{"compound": "a-HfO2 (6.7 OH/nm²)", "system": "reaction O-H* + Hf(NO3)4 → O-Hf(NO3)3* + HNO3 at a full inhibitor layer of bis(dimethylamino)dimethylsilane (bound by SiMe2(NMe2)2 + H* → SiC4H12N* + C2H7N; 1.7 per nm²), less one molecule per cell,, cell footprint 1.19 nm², gas pressure set to 10 Pa", "method": "transition-state theory on optB88-vdW//r²SCAN+rVV10", "remark": "not checked against measurements; from a constrained structure, not a true saddle; one patch of a glass that a learned potential made; other bonds change too; with estimated vibrations", "log10 of the net rate per site in s⁻¹ at 150 °C, ignoring competing reactions": 4.1, "log10 of the net rate per site in s⁻¹ at 250 °C, ignoring competing reactions": 4.0}
{"compound": "a-SiO2 (4.1 OH/nm²)", "system": "reaction O-[C3H9Si]* + Y(MeCp)3 → O-Y(MeCp)2* + [C3H9Si]MeCp (Y(MeCp)3 = tris(methylcyclopentadienyl)yttrium) at a full inhibitor layer of (dimethylamino)trimethylsilane (bound by SiMe3(NMe2) + H* → SiC3H9* + C2H7N; 2.8 per nm²), cell footprint 1.45 nm², gas pressure set to 10 Pa", "method": "transition-state theory on optB88-vdW//r²SCAN+rVV10", "remark": "not checked against measurements; a higher saddle may lie on the way; a spectator ligand has slipped on or left its metal; one patch of a glass that a learned potential made; the slab has a lower form; with estimated vibrations", "log10 of the net rate per site in s⁻¹ at 150 °C, ignoring competing reactions": -33.4, "log10 of the net rate per site in s⁻¹ at 250 °C, ignoring competing reactions": -27.6, "log10 of the net rate per site in s⁻¹ at 350 °C, ignoring competing reactions": -23.6}